Calculated properties

Q: What does LAK on r2SCAN geometries give for an O atom (bonded to 3 Ga; 2.66 Å from the defect) at an O vacancy with two H 4.0 and 5.8 Å away (charge +2; as one H on metal and a hydroxyl; the missing O was bonded to 3 Ga; the metals nearest to the vacant site are Ga at 2.1 Å, Ga at 2.2 Å, Ga at 2.6 Å, Ga at 2.8 Å and Ga at 3.0 Å) in amorphous In-Ga mixed oxide with a molar In-to-Ga ratio of 1:5 (remark: such values missed their lab check; a learned potential made the glass; includes a lasting rearrangement of the glass)?
A: The C_Q(¹⁷O) is 5.63 MHz.